Simulation summary

rev-vdW-DF2 gives SiH2CH3 adsorbed at 2.4 (CH3)3CN nm⁻² precoverage on the Si-terminated tetragonal MoSi2(112) surface (surface cell area 1.65 nm²) a shortest bond from adsorbate Si to surface Si of 2.42 Å, an intra-adsorbate C–H bond length of 1.10 Å, an intra-adsorbate C–Si bond length of 1.90 Å and an intra-adsorbate Si–H bond length of 1.49 Å. rev-vdW-DF2 gives SiH3 adsorbed on Si-terminated NbSi2(10-12) precovered with 9.1 Cl per nm² (1.53 nm² cell) (remark: the surface itself rearranges; the layer rearranges into a lower form than its reference; an adsorbed state may be short-lived; the layer has a lower arrangement that the search missed; the search may have missed a lower arrangement of the layer; may include a further rebuilding of the surface) a shortest bond from adsorbate Si to surface Si of 2.39 Å and a longest silicon-hydrogen bond length in the adsorbate of 1.49 Å. rev-vdW-DF2 gives SiHI2/NiSi(111) (Ni/Si termination, acac precoverage 1.9 × 10¹⁴ cm⁻²) (1.54 nm² cell, acac: acetylacetonate) a shortest bond from adsorbate Si to surface Si of 2.41 Å, a longest iodine-silicon bond length in the adsorbate of 2.53 Å and an intra-adsorbate Si–H bond length of 1.49 Å. rev-vdW-DF2 gives adsorbed SiF3 on tetragonal WSi2(112) (Si termination, 9.6 F/nm² preadsorbed) (surface cell area 1.24 nm²) (remark: the surface itself rearranges; the layer rearranges into a higher form than its reference, and a lower one may exist; an adsorbed state may be short-lived; may include a further rebuilding of the surface) a shortest bond from adsorbate Si to surface Si of 2.36 Å and an intra-adsorbate F–Si bond length of 1.59 Å. rev-vdW-DF2 gives SiH3 adsorbed on Si-terminated NiSi2(111) precovered with 15.6 Si per nm² (1.15 nm² cell) (remark: the surface itself rearranges; the layer rearranges into a lower form than its reference) a shortest bond from adsorbate Si to surface Si of 2.35 Å and an intra-adsorbate Si–H bond length of 1.49 Å. rev-vdW-DF2 predicts that adsorbed SiH2I on the Si-terminated (111) surface of C54-phase TiSi2 at a CH3 precoverage of 10.3 nm⁻² (surface cell area 1.36 nm²) (remark: the surface itself rearranges; the layer has a lower arrangement that the search missed; may include a further rebuilding of the surface) has a shortest bond from adsorbate Si to surface Si of 2.50 Å, a longest silicon-hydrogen bond length in the adsorbate of 1.50 Å and an intra-adsorbate Si–I bond length of 2.53 Å.